{"formula": "quartz (silicon(IV) oxide)", "sg": "P3_221, trigonal", "case": "Na_i defect, charge 0, spin 1/2, about C1 symmetry, nucleus: O with 2 Si at 1.60 to 1.61 Å, 3.73 Å from the atom with the most spin", "xc": "DD-PBE0 on HSE06 geometries", "remark": "this charge is never the stable one", "¹⁷O hyperfine coupling (Axx + Ayy + Azz)/3 [MHz]": -10.2, "oxygen-17 anisotropic hyperfine constant b, defined by A∥ = a + 2b [MHz]": -1.03, "¹⁷O NQCC [MHz]": -5.63, "net spin within the atom's Voronoi cell [electrons]": 0.027}
{"formula": "m-hafnium dioxide", "case": "Ni_Hf defect, charge +2, spin 1, about C1 symmetry, nucleus: O with 1 Ni at 1.94 Å and 2 Hf at 2.33 to 2.48 Å, with the most spin", "xc": "r2SCAN on HSE06 geometries", "remark": "a lower, rearranged state exists; in a test radical the isotropic part was over 25% off the all-electron value", "¹⁷O hyperfine coupling (Axx + Ayy + Azz)/3 [MHz]": -55.0, "oxygen-17 anisotropic hyperfine constant b, defined by A∥ = a + 2b [MHz]": -57.5}